Calculated properties

| Formula | Case | Method | Remark | Core-level Ti 2p3/2 binding energy (from the Fermi level, calibrated to one measured line) [eV] |
|---|---|---|---|---|
| pristine TiN(100) | surface Ti atom (bonded to 5 N, and to N of the adsorbate; level with the adsorbate-free surface's top heavy atom; one of 2 alike) beside the adsorbed product of the step HfCp(NMe2)3 → Hf(C5H5)(NMe2)2* + NMe2*, coverage 0.86 per nm² | PBEsol ΔSCF on r2SCAN+rVV10 geometries | its lab check passed, but had no case like this; the program warned about the relaxation's electronic state; its calibration, in a metal, may not carry over; the product may have lower forms | 454.73 |
| bare C54-TiSi2(001) | surface Ti atom (bonded to 8 Si, and to Cl of the adsorbate; 0.1 Å above the adsorbate-free surface's top heavy atom; one of 2 alike) beside intact adsorbed ZrCl4, coverage 0.64 per nm² | PBEsol ΔSCF on r2SCAN+rVV10 geometries | its lab check passed, but had no case like this; the thin slab distorts; the surface is metastable, as it has a lower form; partly dissociated, with a bond stretched by over 18%; its calibration, in a metal, may not carry over | 454.04 |